Computed values

When Ni₂Pd₃PtSi₃ (Amm2, No. 38) is calculated with WC, the computed band gap is 0.0 eV.

We ran PET-OMat-S (machine-learned potential) on C₂PbSi (P-4m2, No. 115) and found that its atomic volume is 14 Å^3/atom.